Simulation summary

compound  functional  remark  result
WSe2(0001) [P6_3/mmc]/MgH2(100) [P4_2/mnm] interface, fit 2  r2SCAN+rVV10  -  separation work 0.224 J m-2; shortest film–substrate distance 2.90 Å; interfacial dipole energy -0.297 eV
Fm-3m BaS(100) on P-4m2 HgCdTe2(001) [zincblende (100)]  r2SCAN+rVV10  -  separation work 0.469 J m-2; shortest film–substrate distance 2.71 Å; interfacial dipole energy -1.20 eV
LaOCl(001) [P4/nmm]/In4Se3(010) [Pnnm] interface  r2SCAN+rVV10  -  separation work 0.280 J m-2; shortest film–substrate distance 3.27 Å; interfacial dipole energy 0.296 eV
Fm-3m K2PtCl6(100) on P4/mmm K2PdCl4(001)  r2SCAN+rVV10  -  separation work 0.590 J m-2; shortest film–substrate distance 3.25 Å; interfacial dipole energy 0.722 eV
KCl(110) [Fm-3m]/Mg2Ge(110) [Fm-3m] interface, fit 2  r2SCAN+rVV10  -  separation work 0.633 J m-2; shortest film–substrate distance 2.72 Å; interfacial dipole energy -2.60 eV
LaAlO3(10-14) [R-3c]/SrTiO3(110) [Pm-3m] interface  r2SCAN+rVV10  -  separation work 3.46 J m-2; shortest film–substrate distance 1.90 Å; interfacial dipole energy 0.0289 eV
Mo(110) on N-terminated TaN(0001) (tungsten carbide structure)  r2SCAN+rVV10  -  ideal work of separation (W_sep) 5.81 J m-2; min(W_sep, 2γ_metal) 5.81 J m-2; angle of contact 43.6 °; separation between the metal and substrate slabs 1.49 Å
CaSe(100) [Fm-3m]/GeTe(100) [Fm-3m] interface  r2SCAN+rVV10  -  separation work 0.669 J m-2; shortest film–substrate distance 3.03 Å; interfacial dipole energy -0.858 eV
Cmcm CaTi2O4(010) on P63/mmc K3Sb(0001)  r2SCAN+rVV10  this method failed a lab check: work of separation  separation work 0.943 J m-2
BaO(100) [Fm-3m]/SrTiO3(100) [Pm-3m] interface  r2SCAN+rVV10  -  separation work 2.95 J m-2; shortest film–substrate distance 1.98 Å; interfacial dipole energy -2.88 eV
Cu(111) [Fm-3m]/Ga2O3(100) [C2/m] interface  r2SCAN+rVV10  this method failed a lab check: work of separation  separation work 0.818 J m-2
CdTe(111)A [F-43m]/BaI2(001) [Pnma] interface, fit 2  r2SCAN+rVV10  -  separation work 0.318 J m-2; shortest film–substrate distance 2.98 Å; interfacial dipole energy 0.175 eV